First-principles data

[PBEsol] Ti2WAgAl8 in P4mm, Cd substituting for Al (next to 8 Al and 4 W), 1 in 16: N(E) within ~0.4 eV of E_F = 0.557 states/eV per atom, max. atomic spin moment m_s = 0.000 μ_B
[HSE06] Li2OsCl6 in R-3, two-dimensional structure, 1 monolayer: max. atomic spin moment m_s = 1.426 μ_B
[PBEsol] Cu8Sb, (110) film, about 11 Å thick, with Au for the outermost Cu: mean NN distance = 2.565 Å, geometric thickness (center to center of the outermost atoms) = 11.15 Å, substituent–host nearest-neighbor distance in the film = 2.759 Å
[PBEsol] Ru2PtNiAl4 (110) surface in P4/mmm, 4.3-Å-thick slab: theoretical band gap = 0.00 eV
[r2SCAN+rVV10+SOC] CaScAu4 (101) surface in P4/mmm, 13.3-Å-thick slab (remark: doubtful: it includes the strain energy of another functional's geometry): surface formation energy = 1.47 J/m2
[LDA] K5LiSb2 in R-3m, cadmium incorporated on the lithium sublattice, substituted fraction x = 1/4 (remark: doubtful): total magnetic moment per cell = 0.000 μ_B, max. atomic spin moment m_s = 0.000 μ_B
[rVV10] gamma-GaSe in R3m, rhenium incorporated on the selenium sublattice (site 2 of 2), substituted fraction x = 1/14: theoretical HOMO-LUMO gap = 0.035 eV
[PBEsol] TiNb3 in Fm-3m, zirconium incorporated on the titanium sublattice, substituted fraction x = 1/8: substitutional energy = 0.18 eV
[PBEsol] Pd2AuSnSb in P3m1, neutral antimony vacancy defect, periodic cell with 30 atoms: N(E) within ~0.4 eV of E_F = 0.384 states/eV per atom
[r²SCAN] HfPdSi in Pnma, (001) surface, 15.1 Å film: work function φ = 3.81 eV
[PBEsol] WMo2Ge6 in Immm, (010) surface, 4.1 Å film: surface formation energy = 1.69 J/m2
[HSE06] Ba3SrNb2O9 in P-3m1, yttrium incorporated on the barium sublattice (12-fold site), substituted fraction x = 1/9: theoretical largest gap near E_F = 4.346 eV, theoretical HOMO-LUMO gap = 0.000 eV
[PBEsol] Nb3CN2 in P2_1: N(E) within ~0.4 eV of E_F = 0.343 states/eV per atom
[BEEF-vdW] Ni3In in P63/mmc, (10-10) surface, 9.1 Å film: N(E) within ~0.2 eV of E_F = 1.025 states/eV per atom, electron spin polarization in an energy window around E_F = -46.25 %, max. atomic spin moment m_s = 0.353 μ_B
[r²SCAN] InSbO3 (11-20) surface in R3m, 8.9-Å-thick slab: IP = 7.16 eV
[HSE06] Ca6Pd5Ag, thin (010)-oriented layer, parent-cubic {110} orientation, thickness of about 15 Å, with replacement of the outermost calcium by lanthanum: N(E) within ~0.2 eV of E_F = 0.532 states/eV per atom
[r2SCAN+SOC] Sn2Mo2S7Te in Cm, N substituting for S (site 4 of 5), 1 in 28 (remark: doubtful: it includes the strain energy of another functional's geometry): substitutional energy = 1.32 eV
[HSE06] magnetite (Fe3O4) in Fd-3m, carbon incorporated on the oxygen sublattice, substituted fraction x = 1/16 (remark: doubtful: it includes the strain energy of another functional's geometry): substitutional energy = 6.11 eV
[HSE12] Ba3WO6 in C2/m: theoretical band gap = 4.51 eV
[PBEsol] MgSn2 in R32, indium incorporated on the magnesium sublattice, substituted fraction x = 1/8: a = 5.684 Å, c-axis length = 15.94 Å, average distance from the dopant site to its 12 nearest neighbors = 3.290 Å, ΔV_atom/V_atom = 0.777 %
[r²SCAN] Mn4AlC2As in P-6m2 (remark: doubtful): frequency of the lowest Γ-point optical mode (negative values denote imaginary frequencies) = 95.03 cm⁻¹
[RS-DDH] CuSiF6 in P-1, O substituting for F (site 1 of 3), 16.7% O: theoretical largest gap near E_F = 4.612 eV, theoretical HOMO-LUMO gap = 4.612 eV, total magnetic moment per cell = 2 μ_B, max. atomic spin moment m_s = 0.860 μ_B
[SevenNet-0 (machine-learned potential)] CaRhGe2 in C2/m, Cu substituting for Rh, 1 in 8: substitutional energy = 1.13 eV
[r²SCAN] In3GaPAs3 (11-20) surface in P3m1, 4.2-Å-thick slab: IP = 5.67 eV